Simulation summary

CAM-B3LYP predicts that LiCa2SbO (P4/mmm) has a calculated minimum direct band gap of 3.566 eV.